formula & case & functional & remark & result \\
\hline
Si$_{32}$C$_{16}$O$_{48}$H$_{32}$ supercell representing OSG (SiCOH) with one CH$_{2}$ bridge per three oxygen bridges & reaction Si-C + HCl → Si-Cl + H-C of one molecule with one Si-C bond, at one 1.87 Å bond picked for a low transition state, with the attacked Si bonded to 2 O and 2 C, and the leaving C to 2 H and 2 Si at angles of 109°, 110° and 111° to the bond & PBE0-D3(BJ) on r2SCAN+rVV10 geometries & barely checked against measurements; the glass is a bond-switching model; probably about 0.2 eV too low, to judge by coupled cluster on molecules & E$_{TS}$ (vs. free gas + empty glass) 1.27 eV; activation energy relative to the molecule's lowest-energy state next to the bond 1.77 eV \\
bare W(110) & reaction HfCp(NMe2)3 → C11H22HfN3* + H* (by C-H scission; HfCp(NMe2)3 = (cyclopentadienyl)tris(dimethylamido)hafnium) at a full inhibitor layer of butylphosphonic acid (bound by BuPO3H2 → PC4H10O3* + ½ H2; 5.4 per nm²), less one molecule per cell,, 1.48 nm² cell & r2SCAN+rVV10 & not checked against measurements; from a constrained structure, not a true saddle; the reference layer relaxed to a lower form & transition-state level, with the zero of energy at the separated reactants 5.17 eV; activation energy E$_{a}$ referenced to the adsorbed state 5.80 eV; increase in TS energy caused by the inhibitor, relative to the uninhibited surface, each at its best site 8.38 eV \\
amorphous Si3N4 with 4.3 NH2 and 4.3 NH per nm² & reaction N-[C6H12BO2]* + MoCl5 → N-MoCl4* + [C6H12BO2]Cl at a full inhibitor layer of pinacolborane (bound by HBpin + H* → BC6H12O2* + H2; 1.7 per nm²), 1.16 nm² cell & optB88-vdW//r2SCAN+rVV10 & not checked against measurements; its edge-sharing tetrahedra may be unusually reactive; one patch of a glass that a learned potential made; the slab has a lower form & transition-state level, with the zero of energy at the separated reactants 1.07 eV; activation energy E$_{a}$ referenced to the adsorbed state 2.17 eV; reaction energy from the separated reactants to the adsorbed products -0.49 eV; ΔE$_{rxn}$ (separated reactants → separated products) 0.06 eV \\
amorphous SiO$_{2}$ film surface with an areal OH density of 4.1/nm² & reaction O-H* + Mo(NtBu)2(NMe2)2 → O-Mo(NtBu)2(NMe2)* + HNMe2 (Mo(NtBu)2(NMe2)2 = bis(tert-butylimido)bis(dimethylamido)molybdenum) at a full inhibitor layer of (dimethylamino)trimethylsilane (bound by SiMe3(NMe2) + H* → SiC3H9* + C2H7N; 2.8 per nm²), 1.45 nm² cell & rev-vdW-DF2//r2SCAN+rVV10 & not checked against measurements; one patch of a glass that a learned potential made; the slab has a lower form & transition-state level, with the zero of energy at the separated reactants 1.69 eV; activation energy E$_{a}$ referenced to the adsorbed state 2.23 eV; reaction energy from the separated reactants to the adsorbed products 1.70 eV; ΔE$_{rxn}$ (separated reactants → separated products) 1.22 eV \\
bare C54-TiSi2(001) & reaction aniline → C6H6N* + H* (by C-H scission), 1.57 nm² cell & rev-vdW-DF2//r2SCAN+rVV10 & r2SCAN+rVV10 missed its lab check on barriers; the slab has a lower form & transition-state level, with the zero of energy at the separated reactants -0.36 eV \\
bare (0001) face of ruthenium & reaction HfCp2Cl2 → Hf(C5H5)2Cl* + Cl* (HfCp2Cl2 = dichlorobis(cyclopentadienyl)hafnium) at a full inhibitor layer of bis(dimethylamino)dimethylsilane (bound by SiMe2(NMe2)2 → SiC6H17N2* + ½ H2; 1.9 per nm²), 1.57 nm² cell & optB88-vdW//r2SCAN+rVV10 & not checked against measurements; an unconfirmed saddle; its electronic state is in doubt; the inhibitors move aside, over an unknown barrier & transition-state level, with the zero of energy at the separated reactants 0.58 eV; activation energy E$_{a}$ referenced to the adsorbed state 1.38 eV; increase in TS energy caused by the inhibitor, relative to the uninhibited surface, each at its best site 2.11 eV \\
amorphous Al2O3 with 7.2 OH per nm² & reaction [C2H3O2]* + MoO2Br2 → Br* + [C2H3O2]MoO2Br* at a full inhibitor layer of acetic acid (bound by AcOH + OH* → C2H3O2* + H2O; 5.4 per nm²), 1.11 nm² cell & r2SCAN+rVV10 & not checked against measurements; from a constrained structure, not a true saddle; one patch of a glass that a learned potential made; the reference layer relaxed to a lower form; the slab has a lower form & transition-state level, with the zero of energy at the separated reactants 0.44 eV; activation energy E$_{a}$ referenced to the adsorbed state 1.39 eV \\
amorphous HfO$_{2}$ film surface with an areal OH density of 6.7/nm² & reaction Ti(NMe2)4 → Ti(NMe2)3* + NMe2* (Ti(NMe2)4 = tetrakis(dimethylamido)titanium), 1.19 nm² cell & r2SCAN+rVV10 & this method missed its lab check on barriers; a lower path may exist; one patch of a glass that a learned potential made & transition-state level, with the zero of energy at the separated reactants -0.65 eV \\
low-k organosilicate glass (SiCOH) with a 1:3 CH3:Si ratio (Si$_{30}$C$_{10}$O$_{55}$H$_{30}$ supercell) & reaction Si-O + NH3 → Si-NH2 + H-O of one molecule with one Si-O bond, at one 1.63 Å bond picked for a low product, with the attacked Si bonded to 3 O and 1 C, and the leaving O to 2 Si at an angle of 151° to the bond & r2SCAN on r2SCAN+rVV10 geometries & barely checked against measurements; the glass is a bond-switching model; probably about 0.2 eV too low, to judge by coupled cluster on molecules & E$_{TS}$ (vs. free gas + empty glass) 1.34 eV; activation energy relative to the molecule's lowest-energy state next to the bond 1.38 eV \\
vitreous SrTiO$_{3}$ & reaction Ti-O + H2O → Ti-OH + H-O of one molecule with one Ti-O bond, at one 1.83 Å bond picked as typical, with the attacked Ti bonded to 5 O, and the leaving O to 2 Ti and 2 Sr at angles of 90°, 94° and 129° to the bond & PBE0-D3(BJ) on r2SCAN+rVV10 geometries & barely checked against measurements; a learned potential made the glass; other bonds change too; probably about 0.2 eV too low, to judge by coupled cluster on molecules; the search is unsure in glasses with a metal; the attacked bond doesn't fully break & E$_{TS}$ (vs. free gas + empty glass) 0.84 eV \\
bare (110) face of molybdenum & reaction Mo(NtBu)2(NMe2)2 → Mo(NtBu)2(NMe2)* + NMe2* (Mo(NtBu)2(NMe2)2 = bis(tert-butylimido)bis(dimethylamido)molybdenum) at a full inhibitor layer of trimethoxy(propyl)silane (bound by Si(nPr)(OMe)3 → SiC5H13O2* + CH2O* + ½ H2; 2.0 per nm²), less one molecule per cell,, 1.54 nm² cell & r2SCAN+rVV10 & not checked against measurements; from a constrained structure, not a true saddle; the inhibitors move aside, over an unknown barrier; the top may be a constrained point on the way into the layer & transition-state level, with the zero of energy at the separated reactants 0.80 eV; increase in TS energy caused by the inhibitor, relative to the uninhibited surface, each at its best site 5.46 eV \\
vitreous Si$_{2}$N$_{2}$O & reaction Si-O + NH3 → Si-NH2 + H-O of one molecule with one Si-O bond, at one 1.64 Å bond picked as typical, with the attacked Si bonded to 1 O and 3 N, and the leaving O to 2 Si at an angle of 114° to the bond & r2SCAN+rVV10 & barely checked against measurements; a learned potential made the glass; probably about 0.2 eV too low, to judge by coupled cluster on molecules; the attacked bond doesn't fully break & E$_{TS}$ (vs. free gas + empty glass) 2.82 eV \\
amorphous Si4O5N2 & reaction Si-O + H2O → Si-OH + H-O of one molecule with one Si-O bond, at one 1.61 Å bond picked as typical, with the attacked Si bonded to 3 O and 1 N, and the leaving O to 2 Si at an angle of 149° to the bond & rev-vdW-DF2 on r2SCAN+rVV10 geometries & barely checked against measurements; a learned potential made the glass; probably about 0.2 eV too low, to judge by coupled cluster on molecules & E$_{TS}$ (vs. free gas + empty glass) 1.87 eV; activation energy relative to the molecule's lowest-energy state next to the bond 1.89 eV \\
bare (111) face of copper & reaction RuCp2 → C10H9Ru* + H* (by C-H scission; RuCp2 = bis(cyclopentadienyl)ruthenium) at a full inhibitor layer of pyridine (bound by pyridine → C5H4N* + ½ H2; 4.7 per nm²), less one molecule per cell,, 1.48 nm² cell & optB88-vdW//r2SCAN+rVV10 & not checked against measurements & transition-state level, with the zero of energy at the separated reactants 1.28 eV; activation energy E$_{a}$ referenced to the adsorbed state 2.09 eV; increase in TS energy caused by the inhibitor, relative to the uninhibited surface, each at its best site 0.88 eV; reaction energy from the separated reactants to the adsorbed products 0.55 eV \\
amorphous Ta$_{2}$O$_{5}$ film surface with an areal OH density of 4.7/nm² & reaction O-H* + MoO2Cl2 → O-MoO2Cl* + HCl at a full inhibitor layer of trimethoxy(propyl)silane (bound by Si(nPr)(OMe)3 + H* → SiC5H13O2* + CH4O; 1.6 per nm²), less one molecule per cell,, 1.27 nm² cell & optB88-vdW//r2SCAN+rVV10 & not checked against measurements; an unconfirmed saddle; one patch of a glass that a learned potential made; the slab has a lower form & transition-state level, with the zero of energy at the separated reactants -0.55 eV; activation energy E$_{a}$ referenced to the adsorbed state 0.63 eV; increase in TS energy caused by the inhibitor, relative to the uninhibited surface, each at its best site 0.70 eV \\
bare TiN(100) slab & reaction [C4H12NSi]* + Mo(NMe2)4 → NMe2* + [C4H12NSi]Mo(NMe2)3* (Mo(NMe2)4 = tetrakis(dimethylamido)molybdenum) at a full inhibitor layer of bis(dimethylamino)dimethylsilane (bound by SiMe2(NMe2)2 → SiC4H12N* + C2H6N*; 1.1 per nm²), 1.78 nm² cell & r2SCAN+rVV10 & not checked against measurements; a higher saddle may lie on the way; from a constrained structure, not a true saddle & transition-state level, with the zero of energy at the separated reactants 3.34 eV \\
a-MoO$_{3}$ with 4.1 OH/nm² (Mo native oxide model) & reaction O-H* + Hf(MeCp)2Me(OMe) → O-Hf(MeCp)2Me* + MeOH (Hf(MeCp)2Me(OMe) = methoxo(methyl)bis(methylcyclopentadienyl)hafnium), 1.46 nm² cell & r2SCAN+rVV10 & this method missed its lab check on barriers; from a constrained structure, not a true saddle; one patch of a glass that a learned potential made & transition-state level, with the zero of energy at the separated reactants -0.96 eV \\
amorphous CaMgSi2O6 & reaction Mg-O + H2O → Mg-OH + H-O of one molecule with one Mg-O bond, at one 2.01 Å bond picked as typical, with the attacked Mg bonded to 6 O, and the leaving O to 1 Si, 2 Mg and 1 Ca at angles of 100°, 110° and 126° to the bond & r2SCAN on r2SCAN+rVV10 geometries & barely checked against measurements; a learned potential made the glass; other bonds change too; probably about 0.2 eV too low, to judge by coupled cluster on molecules; the search is unsure in glasses with a metal; the attacked bond doesn't fully break & E$_{TS}$ (vs. free gas + empty glass) 1.21 eV \\
borophosphosilicate glass with three B and two P to 14 Si (modelled as Si28B6P4O75) & reaction B-O + HCl → B-Cl + H-O of one molecule with one B-O bond, at one 1.35 Å bond picked as typical, with the attacked B bonded to 3 O, and the leaving O to 1 B and 1 Si at an angle of 142° to the bond & r2SCAN+rVV10 & barely checked against measurements; the glass is a bond-switching model; probably about 0.2 eV too low, to judge by coupled cluster on molecules; the highest of 2 saddles & E$_{TS}$ (vs. free gas + empty glass) 1.38 eV; activation energy relative to the molecule's lowest-energy state next to the bond 1.57 eV \\
Cu2O(100) with 5.6 bridging OH per nm² (a model of copper's native oxide) & reaction [C2H5O]* + Ru(tmm)(CO)3 → [C2H5O]Ru(tmm)(CO)2* + CO (Ru(tmm)(CO)3 = tricarbonyl(trimethylenemethane)ruthenium) at a full inhibitor layer of ethanol (bound by EtOH + OH* → C2H5O* + H2O; 5.6 per nm²), less one molecule per cell,, 1.43 nm² cell & HSE06-D3(BJ)//r2SCAN+rVV10 & not checked against measurements; a higher saddle may lie on the way; a surface atom is drawn up, over an unknown barrier; an unconfirmed saddle & transition-state level, with the zero of energy at the separated reactants 2.81 eV; activation energy E$_{a}$ referenced to the adsorbed state 3.49 eV \\
clean Ge(001)-2×1 & reaction AsH3(g) → AsH2* + H* (dissociative adsorption; AsH2 goes to the Ge atom and H to the Sn atom) at neighbouring atoms of two dimers in one row (bare Ge and bare Sn), 2.56 nm² cell & rev-vdW-DF2//r2SCAN+rVV10 & r2SCAN+rVV10 missed its lab check on barriers & ΔE‡ measured from the infinitely separated reactants -0.01 eV; reverse reaction barrier 0.80 eV \\
amorphous SiBCN with 8% H (modelled as Si28B24N54C8H10) & reaction Si-C + HF → Si-F + H-C of one molecule with one Si-C bond, at one 1.82 Å bond picked for a low transition state, with the attacked Si bonded to 3 N and 1 C, and the leaving C to 1 B and 2 Si at angles of 106° and 133° to the bond & r2SCAN+rVV10 & barely checked against measurements; the glass is a bond-switching model; other bonds change too; this glass's gap and easiest reactions may be those of defects; probably about 0.2 eV too low, to judge by coupled cluster on molecules; the attacked bond doesn't fully break; counted from a lower form of the glass & E$_{TS}$ (vs. free gas + empty glass) -0.59 eV \\
hydroxylated m-ZrO$_{2}$(-111) with 4.5 bridging OH/nm² & reaction O-H* + HfCl4 → O-HfCl3* + HCl at a full inhibitor layer of ethanol (bound by EtOH + OH* → C2H5O* + H2O; 4.5 per nm²), less one molecule per cell,, 1.33 nm² cell & ωB97M-V//r2SCAN+rVV10 & not checked against measurements; from a constrained structure, not a true saddle; the true top may be higher & transition-state level, with the zero of energy at the separated reactants -2.45 eV; activation energy E$_{a}$ referenced to the adsorbed state 0.88 eV; increase in TS energy caused by the inhibitor, relative to the uninhibited surface, each at its best site -0.04 eV \\
hydroxylated (0001) surface of wurtzite-type ZnO, bearing 5.6 bridging OH groups per square nanometre & reaction O-H* + Sn(OMe)4 → O-Sn(OMe)3* + MeOH (first ligand exchange), 1.08 nm² cell & r2SCAN+rVV10 & this method missed its lab check on barriers; the polar slab has an unscreened field & ΔE‡ measured from the infinitely separated reactants -2.65 eV; reverse barrier height with respect to the products in their adsorbed state 0.06 eV \\